Calculated properties

| Compound | Symmetry | Case | Theory | Remark | Result |
|---|---|---|---|---|---|
| Ag2CdSe2SiTe2 | C2, monoclinic | valence-band holes | r²SCAN with spin–orbit coupling | The undoped crystal's own electrons and holes change the coefficient by 10 μV/K or more up to 10¹⁹ per cm³ at 900 K, and the second set's often at heavier doping and lower temperature too. Those values hang on the gap, and on giving electrons and holes the same relaxation time. r2SCAN usually makes a gap too narrow. HSE06 gives these bands a gap of 1.18 eV | Seebeck coefficient at 300 K (doping 1e+18 per cm³) 489 μV/K; Seebeck coefficient at 300 K (doping 1e+19 per cm³) 308 μV/K; Seebeck coefficient at 300 K (doping 1e+20 per cm³) 179 μV/K; Seebeck coefficient at 300 K (doping 1e+21 per cm³) 70 μV/K |
| rutile lead dioxide | - | electrons as charge carriers | HSE06 with spin–orbit coupling | - | Seebeck coefficient at 300 K (doping 1e+18 per cm³) -72 μV/K; Seebeck coefficient at 300 K (doping 1e+19 per cm³) -83 μV/K; Seebeck coefficient at 300 K (doping 1e+20 per cm³) -22 μV/K |
| scandium aluminate | R-3, rhombohedral | electrons as charge carriers | HSE06 with spin–orbit coupling | - | Seebeck coefficient at 300 K (doping 1e+18 per cm³) -763 μV/K; Seebeck coefficient at 300 K (doping 1e+19 per cm³) -564 μV/K; Seebeck coefficient at 300 K (doping 1e+20 per cm³) -367 μV/K; Seebeck coefficient at 300 K (doping 1e+21 per cm³) -173 μV/K |
| As5Cs3O9 | P31m, trigonal | electrons as charge carriers | r²SCAN with spin–orbit coupling | - | Seebeck coefficient at 300 K (doping 1e+18 per cm³) -446 μV/K; Seebeck coefficient at 300 K (doping 1e+19 per cm³) -252 μV/K; Seebeck coefficient at 300 K (doping 1e+20 per cm³) -93 μV/K; Seebeck coefficient at 300 K (doping 1e+21 per cm³) -34 μV/K |
| As4BeGe2Zn | I-4, tetragonal | valence-band holes | HSE06 with spin–orbit coupling | - | Seebeck coefficient at 300 K (doping 1e+18 per cm³) 422 μV/K; Seebeck coefficient at 300 K (doping 1e+19 per cm³) 236 μV/K; Seebeck coefficient at 300 K (doping 1e+20 per cm³) 96 μV/K; Seebeck coefficient at 300 K (doping 1e+21 per cm³) 35 μV/K |
| F5ScZn | C2/c, monoclinic | valence-band holes | r²SCAN with spin–orbit coupling | - | Seebeck coefficient at 300 K (doping 1e+18 per cm³) 658 μV/K; Seebeck coefficient at 300 K (doping 1e+19 per cm³) 460 μV/K; Seebeck coefficient at 300 K (doping 1e+20 per cm³) 269 μV/K; Seebeck coefficient at 300 K (doping 1e+21 per cm³) 116 μV/K |
| Ru3Sn2Ta2 | R3m, rhombohedral | valence-band holes | r²SCAN with spin–orbit coupling | The undoped crystal's own electrons and holes change the coefficient by 10 μV/K or more up to 10¹⁹ per cm³ at 600 K and up to 10¹⁹ at 900 K, and the second set's often at heavier doping and lower temperature too. Those values hang on the gap, and on giving electrons and holes the same relaxation time. HSE06 gives these bands a gap of 0.84 eV | Seebeck coefficient at 300 K (doping 1e+18 per cm³) 511 μV/K; Seebeck coefficient at 300 K (doping 1e+19 per cm³) 322 μV/K; Seebeck coefficient at 300 K (doping 1e+20 per cm³) 171 μV/K; Seebeck coefficient at 300 K (doping 1e+21 per cm³) 51 μV/K |
| OS4Sr5 | I4, tetragonal | valence-band holes | r²SCAN with spin–orbit coupling | - | Seebeck coefficient at 300 K (doping 1e+18 per cm³) 554 μV/K; Seebeck coefficient at 300 K (doping 1e+19 per cm³) 360 μV/K; Seebeck coefficient at 300 K (doping 1e+20 per cm³) 186 μV/K; Seebeck coefficient at 300 K (doping 1e+21 per cm³) 79 μV/K |